LuAuSSe (I41md)
functional: DFT-LDA
remark: doubtful: it includes the strain energy of another functional's geometry
E_form: -1.0 eV per atom

InAlPAs (R3m)
functional: r2SCAN meta-GGA
V/N: 24 Å3/atom